At the WC level, the (100) surface of Pb3S2Se (P21/m) (14.6 Å film) shows an ionisation energy of 4.5 eV.

At the hybrid DFT (HSE06) level, the (11-20) surface plane of CsClF6 (R-3m, No. 166) (14.3-Å-thick slab) shows an ionisation energy of 8.6 eV.

According to DFT (r2SCAN), the (010) surface plane of Ga5PAs3Sb (Imm2, No. 44) (6.1-Å-thick slab) has an ionisation energy of 4.9 eV.

At the HSEsol level, the (100) surface plane of Zn2HgMg2Se5 (I-4m2, No. 119) (8.3-Å-thick slab) shows an ionisation energy of 6.1 eV.

According to DFT (r2SCAN), the (010) surface of Mg2CdS3 (Fdd2) (18.1 Å film) has an ionisation energy of 6.6 eV.

According to N12, the (11-20) surface plane of AlYCO (R-3m, No. 166) (5.2-Å-thick slab) has an ionisation energy of 3.0 eV.

According to DFT (PBEsol), the (001) surface plane of GeSi4 (I4_1/amd, No. 141) (13.7-Å-thick slab passivated with hydrogen) has an ionisation energy of 4.8 eV.

According to sX-LDA, the (110) surface plane of Bi2AlIn (I-42d, No. 122) (4.6-Å-thick slab) has an ionisation energy of 4.8 eV.

According to DFT-LDA, the (001) surface of In2GaAlSe6 (C2/c) (10.5 Å film) has an ionisation energy of 6.1 eV.

According to DFT (r2SCAN), the (10-10) surface plane of KFrI2 (R-3m, No. 166) (9.0-Å-thick slab) has an ionisation energy of 5.3 eV.

At the DFT (PBEsol) level, a two-dimensional (2D) nanosheet of CaPS3 shows an ionisation energy of 6.8 eV.

According to N12-SX, the (11-20) surface plane of PbFrCO3F (P-6m2, No. 187) (5.4-Å-thick slab) has an ionisation energy of 6.1 eV.

According to r2SCAN+D3(BJ), the (010) surface plane of Zn2Mg2Se3Te (Cm, No. 8) (6.3-Å-thick slab) has an ionisation energy of 5.9 eV.

At the DFT (r2SCAN) level, a (110) slab of Na2KSb (t ≈ 8 Å, outermost Na atoms replaced with Li) shows an ionisation energy of 3.5 eV.

At the hybrid DFT (HSE06) level, the (100) surface plane of Sr5Se4Te (I4/m, No. 87) (14.9-Å-thick slab) shows an ionisation energy of 4.9 eV.

According to HSE12s, the (010) surface of Cs2TeO2F4 (C2/m) (6.3 Å film) has an ionisation energy of 7.2 eV.

According to HSE06+D3, a two-dimensional (2D) nanosheet of Y2CI2 (P-3m1, No. 164) (layer number N = 1) has an ionisation energy of 5.6 eV.

At the DFT (r2SCAN) level, the (11-20) surface of KHS (R3m) (4.9 Å film) shows an ionisation energy of 5.2 eV.

According to rev-vdW-DF2, a sheet of Sb4Se3Te3 (Cm) (2 layers) (remark: doubtful) has an ionisation energy of 5.3 eV.

According to hybrid DFT (HSE06), the (010) surface plane of BiSn2SbSe5 (Cm, No. 8) (5.8-Å-thick slab) has an ionisation energy of 5.0 eV.

According to DFT (r2SCAN), a two-dimensional (2D) nanosheet of WSeTe (Pmmn, No. 59) (layer number N = 1) has an ionisation energy of 5.0 eV.

At the DFT (r2SCAN) level, the (11-20) surface plane of CuBa2LiP2 (P-6m2, No. 187) (4.3-Å-thick slab) shows an ionisation energy of 2.2 eV.

At the hybrid DFT (HSE06) level, the (11-20) surface plane of TlPbCsBr6 (P312, No. 149) (3.8-Å-thick slab) shows an ionisation energy of 7.1 eV.

At the r2SCAN+D3(BJ) level, the (001) surface plane of NaSO4 (P-1, No. 2) (11.5-Å-thick slab) shows an ionisation energy of 7.7 eV.